DFT results

The (10-10) surface plane of CsInBr3 (R-3, rhombohedral) (4.7 Å thick film) was studied in HSE06 hybrid DFT, where its ionization potential equals 5.77 eV.
The (11-20) surface plane of NiAl (P3m1, trigonal) (6.8 Å thick film) was studied in r2SCAN meta-GGA (remark: doubtful: it includes the strain energy of another functional's geometry), where its surface energy equals 1.56 J/m².
The (010) surface plane of Fr2Na3I5 (C2/m, monoclinic) (9.9 Å thick film) was studied in DFT (PBEsol), where its mean distance to the nearest neighbour equals 3.183 Å, its distance between the film's outermost nuclei equals 8.027 Å and its shortest distance between two atoms equals 2.961 Å.
A neutral W vacancy (next to 9 Al and 3 Cu) in W2AgCuAl8 (P312, trigonal) (calculated in a cell of 36 atoms) was studied in DFT (PBEsol), where its density of states within about 0.4 eV of the Fermi level equals 0.480 states/eV per atom.
Within HSE06 hybrid DFT, MoRu2 (P6_3/mmc, hexagonal) (remark: doubtful: it includes the strain energy of another functional's geometry) is found to have a formation energy of 0.08 eV per atom.
Ba2Pt2InPbGe4 (P4mm, tetragonal) was studied in r2SCAN meta-GGA, where its volume equals 24.0 Å³ per atom.
Ti substituting for Zr (next to 2 C and 4 N) in Hf3Zr3CN3 (P1) (1 in 9) was studied in BEEF-vdW (remark: doubtful: it includes the strain energy of another functional's geometry), where its substitution energy equals 0.49 eV.
The (001) surface plane of SrGeN2 (P2_1/c, monoclinic) (10.5 Å thick film) was studied in r2SCAN+SOC, where its electron affinity equals 1.47 eV.